Within HSE06, hexagonal La₃CuSiS₇ [P6₃, No. 173] is found to have a calculated widest DOS gap near the Fermi level EF of 2.679 eV and a calculated E_LUMO − E_HOMO of 2.679 eV.

Within HSEsol, a neutral vacant magnesium site (VMg) (site 2 of 2) in orthorhombic MgS [Pmmn, No. 59] (72-site supercell) is found to have a calculated widest DOS gap near the Fermi level EF of 3.083 eV, a total spin magnetic moment of the cell of 2 μB and a max. atomic spin moment ms of 0.484 μB.

A cobalt-on-copper substitution (CoCu) in monoclinic Sr₂Cu₂HfSe₅ [C2/m, No. 12] (16.7% Co doping) was studied in HSE06, where its calculated widest DOS gap near the Fermi level EF equals 0.756 eV, its calculated E_LUMO − E_HOMO equals 0.756 eV, its total spin magnetic moment of the cell equals 2 μB and its max. atomic spin moment ms equals 1.974 μB.

trigonal InCdTiCl₆ [P312, No. 149] was studied in HSE06 (remark: doubtful), where its calculated widest DOS gap near the Fermi level EF equals 2.550 eV.

Within r2SCAN, trigonal Al₆P₂As₃Sb [P3m1, No. 156] is found to have a calculated widest DOS gap near the Fermi level EF of 0.815 eV and a calculated E_LUMO − E_HOMO of 0.815 eV.

orthorhombic MgCdZnSe₃ [Imm2, No. 44] was studied in PBEsol, where its calculated widest DOS gap near the Fermi level EF equals 1.236 eV and its calculated E_LUMO − E_HOMO equals 1.236 eV.

A neutral tin antisite on the selenium site (SnSe) (site 5 of 5) in trigonal Zr₂Sn₂S₃Se₅ [P3m1, No. 156] (36-site supercell) was studied in DD-RSH-CAM (remark: doubtful: the moment doesn't fit the electron count, so bands are partly filled on this k-mesh), where its calculated widest DOS gap near the Fermi level EF equals 0.331 eV, its calculated E_LUMO − E_HOMO equals 0.000 eV, its total spin magnetic moment of the cell equals 2.5 μB and its max. atomic spin moment ms equals 0.554 μB.

orthorhombic Si₂CN₄ [Aea2, No. 41] was studied in r2SCAN, where its calculated widest DOS gap near the Fermi level EF equals 4.923 eV and its calculated E_LUMO − E_HOMO equals 4.923 eV.

Within PBEsol+U, monoclinic H₂MnPCO₆ [C2/m, No. 12] is found to have a calculated widest DOS gap near the Fermi level EF of 3.010 eV and a calculated E_LUMO − E_HOMO of 3.010 eV.

A silver-on-copper substitution (AgCu) in chalcopyrite CuBSe₂ (1-in-10 replacement) was studied in DD-r²SCANH, where its calculated widest DOS gap near the Fermi level EF equals 2.444 eV and its calculated E_LUMO − E_HOMO equals 2.444 eV.

Within HSE06, a tungsten-on-niobium substitution (WNb) in tetragonal Li₂TaNbO₆ [P4mm, No. 99] (1-in-4 replacement) is found to have a calculated widest DOS gap near the Fermi level EF of 3.119 eV and a calculated E_LUMO − E_HOMO of 0.000 eV.

An antimony-on-silver substitution (SbAg) (site 1 of 2) in orthorhombic Ag₃PSe₄ [Pmn2₁, No. 31] (1-in-12 replacement) was studied in DD-RSH-CAM, where its calculated widest DOS gap near the Fermi level EF equals 1.736 eV and its calculated E_LUMO − E_HOMO equals 1.736 eV.